DFT results

Crystal & Case & Theory & Remark & Fermi level above the conduction band edge (undoped host with as many electrons in jellium) [eV] \\
\hline
Tl-substituted InGaZnO4 (R3m, 11.1% of the Zn sublattice, 1.4×10²¹ cm⁻³) & crystal with Ga and Zn in separate layers, periodic array of neutral dopants, at the undoped r2SCAN lattice, no spin-orbit coupling & r²SCAN & not checked against measurements & 1.344 \\